Simulation summary

1. ZrPt2S2Se4 in P3m1, substitutional As on the S site (AsS) (next to 3 Pt), 25% As: rVV10 density of states within about 0.4 eV of the Fermi energy 0.280 states/eV per atom
2. La6P5S in C2/m, substitutional Y on the La site (YLa) (site 2 of 2), 1 in 18: HISS density of states within about 0.4 eV of the Fermi energy 0.162 states/eV per atom
3. Cu2ZnSnO4 in Pmm2, substitutional Ga on the Zn site (GaZn), 1 in 4: rVV10 (remark: doubtful: the cells may be in different spin or electronic states, so their differences needn't come from the stated change) density of states within about 0.4 eV of the Fermi energy 0.266 states/eV per atom, total magnetic moment per cell 0.000 Bohr magnetons
4. Pd3Cd in Pm-3m: hybrid DFT (HSE06) density of states within about 0.4 eV of the Fermi energy 0.603 states/eV per atom
5. VMoAs4 in Cm: DFT (LDA) density of states within about 0.4 eV of the Fermi energy 0.464 states/eV per atom
6. Cu3Au-type PtCu3, substitutional W on the Pt site (WPt), 1 in 8: DFT-PBEsol (remark: doubtful: the average over energy may be far from the value at the Fermi level itself, and can even change the other way) density of states within about 0.4 eV of the Fermi energy 0.509 states/eV per atom
7. TiMo2Al8 in Cm, substitutional Cr on the Mo site (CrMo) (next to 12 Al), 1 in 10: hybrid DFT (HSE06) density of states within about 0.4 eV of the Fermi energy 0.302 states/eV per atom
8. Ta2WCN2 in P3m1, neutral vacant N site (VN) (next to 6 Ta), 24-atom cell: HISS density of states within about 0.4 eV of the Fermi energy 0.197 states/eV per atom
9. KLi6IrO6 in R-3m, neutral native O interstitial (O_i), 28-atom cell: hybrid DFT (HSE06) density of states within about 0.4 eV of the Fermi energy 0.008 states/eV per atom, total magnetic moment per cell 4 Bohr magnetons, largest single-site spin moment (m_max) 1.115 Bohr magnetons
10. Ti3CoZn2 in P4/mmm, Ni substituting for Co, 1 in 4: PBEsol+SOC density of states within about 0.4 eV of the Fermi energy 1.025 states/eV per atom, total magnetic moment per cell 0.570 Bohr magnetons, largest single-site spin moment (m_max) 0.541 Bohr magnetons, maximum on-site orbital magnetic moment (absolute value) 0.023 Bohr magnetons
11. MgTiCu4In2 in P4/mmm: HISS density of states within about 0.4 eV of the Fermi energy 0.266 states/eV per atom
12. Ti10ZnSb5 in C2: hybrid DFT (HSE06) (remark: doubtful: the average over energy may be far from the value at the Fermi level itself, and can even change the other way) density of states within about 0.4 eV of the Fermi energy 0.575 states/eV per atom
13. Hf3CuZn8 in Cm, neutral vacant Zn site (VZn) (site 4 of 4), 36-atom cell: r2SCAN+D3(BJ)-ATM density of states within about 0.4 eV of the Fermi energy 0.562 states/eV per atom
14. TiSi2 in P3_212, substitutional Pb on the Si site (PbSi), 1 in 18: DFT-PBEsol density of states within about 0.4 eV of the Fermi energy 0.428 states/eV per atom
15. In3BN4 in P-43m, substitutional Ge on the B site (GeB), 1 in 8: DFT-PBEsol density of states within about 0.4 eV of the Fermi energy 0.098 states/eV per atom
16. TiPo (11-20) surface in P6_3/mmc, 3.7 Å film: DFT (r2SCAN) density of states within about 0.4 eV of the Fermi energy 1.943 states/eV per atom
17. MgSc14Hf in P4/mmm, neutral vacant Sc site (VSc) (site 4 of 5), 32-atom cell: DFT (r2SCAN) density of states within about 0.4 eV of the Fermi energy 1.640 states/eV per atom
18. Mg6LaSc in P4/mmm, neutral Sc-on-La antisite, 32-atom cell: DFT (r2SCAN) density of states within about 0.4 eV of the Fermi energy 0.514 states/eV per atom
19. LaPd in Pnma: DFT-PBEsol density of states within about 0.4 eV of the Fermi energy 0.750 states/eV per atom
20. V2Ir3Pt3 in P-6m2, neutral Ir-on-Pt antisite defect (Ir_Pt), 24-atom cell: DFT (r2SCAN) density of states within about 0.4 eV of the Fermi energy 0.786 states/eV per atom
21. SrZn3Sb3 in R-3: GAM (remark: doubtful) density of states within about 0.4 eV of the Fermi energy 0.393 states/eV per atom
22. Ti3TaNb3C7 in R3m, substitutional Cl on the C site (ClC) (site 5 of 7), 14.3% Cl: DFT (LDA) density of states within about 0.4 eV of the Fermi energy 0.377 states/eV per atom
23. CaLa4Se5 in I4/m, neutral C interstitial, 30-atom cell: DFT (r2SCAN) density of states within about 0.4 eV of the Fermi energy 0.417 states/eV per atom
24. Mo2CrPtN in P4/mmm: r2SCAN+rVV10 (remark: doubtful) density of states within about 0.4 eV of the Fermi energy 0.725 states/eV per atom, spin polarisation in the vicinity of the Fermi level -0.29 %, largest single-site spin moment (m_max) 2.153 Bohr magnetons